Ca2FePt4Ge3 (space group P-4m2) / DFT-r2SCAN / plasma frequency 3.50 eV / rms Fermi velocity 3.84 ×10⁵ m/s / resistivity times mean free path 18.1 ×10⁻¹⁶ Ω m² / lowest plasma frequency 2.63 eV / highest plasma frequency 3.86 eV / resistivity times mean free path along best axis 14.5 ×10⁻¹⁶ Ω m²
AuMn$_{4}$S$_{8}$ (space group No. 216) / DFT-r2SCAN / plasma frequency 1.92 eV / rms Fermi velocity 2.74 ×10⁵ m/s / resistivity times mean free path 39.0 ×10⁻¹⁶ Ω m² / spin polarisation of current 100 %